DFT results

At the RPBE on r2SCAN geometries level, a ruthenium dopant on an iridium site in orthorhombic iridium monosilicide (Pnma) (remark: not checked against measurements) shows a solution energy (against bulk Ru and bulk Ir) of 0.35 eV.
According to PBEsol on HSE06 geometries, a barium dopant on a hafnium site next to a tantalum dopant on a hafnium site in monoclinic hafnium oxide (P2_1/c) (charge 0, spin 1/2, about C1 symmetry, nucleus: Hf with 7 O at 2.03 to 2.23 Å, 2.16 Å from the atom with the most spin) (remark: this charge is never the stable one; the isotropic part lacks core polarization) has an isotropic ¹⁷⁷Hf hyperfine coupling a of -8.64 MHz and an axial ¹⁷⁷Hf hyperfine coupling b (A∥ = a + 2b) of -0.42 MHz.
According to B3LYP-D4/C-PCM with no outer waters, [TiO(C2H4NO2)2(OH)2]²⁻(aq) (distorted octahedral, singlet, ligand bound by 2 amine N and 1 carboxyl O; ligand, in any protonation state: glycinate) has a highest harmonic wavenumber of 3823 cm-1.
At the r2SCAN+rVV10 level, the removal of one surface atom as SiF2(g) on Si(111), each top Si atom capped by one F, after adsorption of 6.9 F nm⁻² (1.15 nm² surface cell) (remark: not checked against measurements; a rebuilt layer, which a real surface needn't reach; an upper bound) shows a removal energy (at the easiest site found, with any ligands taken from the surface) of 2.24 eV.
According to LC-ωPBE-D3(BJ)/SMD//B3LYP-D4, the aqueous-phase reaction of F⁻ with the tin silicate model cluster SiF3–OSn(OH)3 that breaks the Si–O bond (3 additional explicit water molecules, 1 M etchant, associative mechanism) (remark: this method missed its lab check; includes the metal's uptake of water; the metal may hold too few waters; forms with a further bridge, which can be much lower, were left out) has a Gibbs energy of the third intermediate relative to the separated reactants (adduct, 25 °C) of -65.7 kJ/mol, a Gibbs energy of the fourth intermediate relative to the separated reactants (adduct, 25 °C) of -63.7 kJ/mol, a Gibbs energy of the fifth transition state relative to the separated reactants (Si-O breaks, 25 °C) of -30.1 kJ/mol and a Gibbs energy of the product complex relative to the separated reactants (25 °C) of -43.9 kJ/mol.
According to r2SCAN, an O atom (bonded to 1 Ga and 2 Zn; 2.85 Å from the defect) at interstitial H (charge +1; as a hydroxyl; nearest metals Zn at 2.4 Å, Ga at 2.4 Å, Ga at 2.5 Å, Zn at 2.6 Å and Ga at 2.7 Å) in amorphous Ga-Zn oxide (Ga:Zn = 2:1) (remark: such values missed their lab check; a learned potential made the glass; the sign means little, as η is near 1) has a quadrupole coupling C_Q of ¹⁷O of 4.24 MHz and a field-gradient asymmetry η of 0.90.
According to LAK with a full core hole on r2SCAN geometries, an O atom (neighbours Zn at 1.82 Å (which has 3 O), Zn at 1.98 Å (4 O), Zn at 2.03 Å (4 O), Zn at 2.03 Å (4 O); 3.03 Å from the defect) at an O vacancy (charge +2; the missing O was bonded to 5 Zn; nearest metals Zn at 2.3 Å, Zn at 2.3 Å, Zn at 2.4 Å, Zn at 2.6 Å and Zn at 2.7 Å) in amorphous Ga-Zn-O with Ga:Zn = 1:5 (remark: such values missed their lab check; a learned potential made the glass; includes a lasting rearrangement of the glass) has a shift of the onset of the O K-edge absorption (relative to the same atom without the defect) of 0.02 eV and a shift of the centroid of the O K-edge absorption (relative to the same atom without the defect) of 0.28 eV.
At the optB86b-vdW on r2SCAN geometries level, Sc on Si's site in MoSi2 (I4/mmm) (rich limits set by the pure elements or spontaneous vacancies, ignoring other compounds) (remark: not checked against measurements; may not be converged with the cell's size) shows a solution energy (Mo-rich, Sc from bulk Sc) of 0.25 eV and a solution energy (Si-rich, Sc from bulk Sc) of 0.94 eV.
At the DD-PBE0 on HSE06 geometries level, a rhodium dopant on an aluminum site in α-alumina (R-3c) (charge -3, spin 1/2, about C1 symmetry, nucleus: Rh with 3 O at 2.05 to 2.12 Å and 1 Al at 2.29 Å, part of the defect and with the most spin) (remark: transition-metal guests' couplings missed their lab check; this charge is never the stable one; the orbital term is left out, and may be large) shows an isotropic ¹⁰³Rh hyperfine coupling a of 92.3 MHz and an axial ¹⁰³Rh hyperfine coupling b (A∥ = a + 2b) of 24.3 MHz.
At the HSE06 level, a tungsten dopant on a gallium site in wurtzite gallium nitride (charge +2, spin 1/2, about Cs symmetry, nucleus: N with 1 W at 1.93 Å and 3 Ga at 2.01 to 2.03 Å, 1.93 Å from the atom with the most spin) shows an isotropic ¹⁴N hyperfine coupling a of -2.82 MHz, an axial ¹⁴N hyperfine coupling b (A∥ = a + 2b) of 2.32 MHz, a quadrupole coupling eQVzz/h of ¹⁴N of 0.70 MHz, a field-gradient asymmetry η of 0.46, a net spin on the atom (in its Voronoi cell) of 0.046 electrons and a net s spin on the atom (in its PAW sphere) of -0.001 electrons.
At the LAK on r2SCAN geometries level, an In atom (bonded to 6 O; 3.57 Å from the defect) at an O vacancy holding two H (charge 0; as two H on metals; the missing O was bonded to 2 In and 2 Ga; nearest metals Ga at 1.8 Å, In at 2.3 Å, Ga at 2.5 Å, In at 2.6 Å and Ga at 3.5 Å) in amorphous In-Ga-O with In:Ga = 3:1 (remark: such values missed their lab check, which had only other elements; a learned potential made the glass) shows a quadrupole coupling C_Q of ¹¹⁵In of 189 MHz.
At the r2SCAN with half a core hole level, an O atom (neighbours Ga at 1.90 Å (which has 4 O), Ga at 1.93 Å (4 O), Ga at 1.98 Å (4 O); 3.88 Å from the defect) at an O vacancy (charge +2; the missing O was bonded to 3 Ga; nearest metals Ga at 2.0 Å, Ga at 2.1 Å, Ga at 2.5 Å, In at 3.0 Å and Ga at 3.3 Å) in amorphous In-Ga oxide (In:Ga = 1:5) (1 eV broadening, energy scale calibrated to ZnO's measured peak) (remark: not checked against measurements; a learned potential made the glass) shows a peak cross-section of the O K-edge absorption (1st of 2 peaks) of 1.27 Mb and a peak cross-section of the O K-edge absorption (2nd of 2 peaks) of 1.15 Mb.
According to DD-RSH-CAM, a platinum interstitial defect in cubic Al3 As4 In1 (P-43m) (chemically ordered alloy) has a distance from the Pt atom to its nearest neighbour, As (charge +1) of 2.34 Å, a distance from the Pt atom to its nearest neighbour, Al (charge 0) of 2.46 Å and a distance from the Pt atom to its nearest neighbour, Al (charge -1) of 2.43 Å.
At the HSE06 on r2SCAN geometries level, MgZnO2 (Pmc21) with 6.25% of the Zn sites occupied by In (1.3×10²¹ cm⁻³) (chemically ordered alloy, periodic neutral impurities, r2SCAN lattice of the undoped host, spin-orbit coupling neglected) (remark: not checked against measurements) shows a Fermi level above the conduction band edge (undoped host with as many electrons in rigid bands) of 1.103 eV and a density of states at the Fermi level (undoped host with as many electrons in rigid bands) of 2.2e+21 per eV per cm³.
At the HSE06 level, an As vacancy near the interface of Al2O3 on As-terminated GaAs(001) (0.7 Å from interface 1 toward the GaAs bulk, top As-terminated (001) GaAs/Al2O3 boundary, bonds to 2 Al + 2 Ga) (remark: one site in one model; the defect moves or rebonds away from this site) shows a net spin moment (charge state -1) of 0.00 μB and a shortest distance across the vacancy, Ga-Ga (charge state -1) of 2.43 Å.
At the r2SCAN+rVV10 level, the reaction Si-N + H2 → Si-H + H-N of one molecule with one Si-N bond in Hf2Si2O5N2 with an amorphous structure (at one Si–N bond (1.71 Å) chosen for its low-lying transition state, where the attacked Si has 2 O and 2 N neighbors and the leaving N has 1 Si and 3 Hf, at 84°, 123° and 134° to the bond) (remark: a learned potential made the glass; the attacked bond doesn't fully break) shows a computed gap of the cell at Γ (in the product) of 3.12 eV.
According to rev-vdW-DF2, COOH(ads) on HfN(100) with Hf/N termination has a shortest bond from adsorbate O to surface Hf of 2.24 Å, a shortest bond from adsorbate C to surface Hf of 2.39 Å, a longest O-C bond length within the adsorbate of 1.35 Å and a O-H bond length within the adsorbate of 0.99 Å.
At the RPBE on rescaled r2SCAN geometries level, a free-standing 1.83 nm thick (110) film of TiAl (P4/mmm) (indices of the four-atom cell, 13 atomic layers, both faces Al-terminated) (remark: functionals differ widely on its moments) shows a largest atomic magnetic moment of 0.00 μB.
At the harmonic transition-state theory on RPBE//rev-vdW-DF2 level, the reaction Mo(CH2CHCH2)Cp(CO)2* → Mo(CH2CHCH)Cp(CO)2* + H* on Mo(110) precovered with 11.4 O per nm² (surface cell area 1.75 nm²) (remark: the layer has a lower arrangement that the search missed; the layer rearranges into a higher form than its reference, and a lower one may exist; may be too fast, as any rise to the separated fragments isn't counted) shows a log10 of the reaction probability per collision from the gas (300 °C, if the layer doesn't block it) of -26.5.
According to HISS, interstitial H near the interface of Si2N2O on Si(001) (1.0 Å into the Si from interface 1, bonded to 1 Si at charge +1, bonded to 1 Si at charge -1) (remark: one site in one model; one charge is only metastable; includes a wider rearrangement of the stack; the same calculation in HSE06 missed its lab check) has a transition level above valence band of Si (+1/0) of 3.59 eV.
According to DD-r2SCAN, Ag on Ga's site in zinc-blende GaP (F-43m) (net spin 3 μB at charge +1 and 2 μB at charge 0) (remark: the spin is unsure) has a mass-weighted displacement ΔQ between the charge states (+1/0) of 1.89 amu^½ Å and a largest displacement of an atom between the charge states (+1/0) of 0.07 Å.
According to rev-vdW-DF2//r2SCAN+rVV10, O3 on the InP(100) 2×2 reconstruction, P-dimer terminated, one H per dimer (coverage 0.72 per nm², reacted: split into O (on In and P) and 2 × O (on P), 2 O-O bonds opened) (remark: not checked against measurements; other products may be lower) has a reactive adsorption energy from the gas (negative if exothermic) of -9.07 eV.
According to rev-vdW-DF2, the band of the in-plane vibration of H bonded to three Ru (the lower in wavenumber of 2 such; one mode per cell) at the reacting site after the step OMe* → H2C=O* + H* (earlier: OMe is adsorbed alone) on bare Ru(0001) (1.0 nm² cell) (remark: not checked against measurements; the product may have lower forms) has an infrared intensity (per cell, field normal to the surface) of 0.0 km/mol.
At the HSE06 ΔSCF level, a C atom (bonded to 1 B at 1.64 Å and 3 Si at 1.90 to 1.91 Å; bonded to the added B; 1.3 Å into the 4H-SiC from the interface at the Si face (0001) of 4H-SiC) at a Si dangling bond (backed by three C) with B in place of the Si (charge 0; 1.2 Å into the 4H-SiC from the interface at the Si face (0001) of 4H-SiC) in a stack of SiO2 on the (0001) and (000-1) surfaces of 4H-SiC (remark: atoms' shifts narrowly missed their lab check; one small model of the interface) shows a core-level C 1s binding-energy shift (relative to the same atom without the defect) of 0.24 eV.